First-principles data

* the aqueous cleavage of the Si-O bond of Si(SiH3)3-OH (a cluster model of silicon) by acid hydrolysis with H3O⁺, 3 further explicit waters, etchant at 1 mol/L, associative path: ωB97M-V/SMD//B3LYP-D4 (remark: this method missed its lab check; rough, as its top isn't a saddle; probably too high, as the hydronium must stay beside the bond) electronic part (gas phase) of the Gibbs activation barrier at 25 °C -42.3 kJ/mol, continuum solvation term of the activation Gibbs energy ΔG‡ at 25 °C 39.2 kJ/mol, ΔZPVE term in ΔG‡ (25 °C) 14.8 kJ/mol, thermal correction to ΔH‡ at 25 °C (ZPE not included) -3.3 kJ/mol, activation entropy term −TΔS‡ at 25 °C 61.9 kJ/mol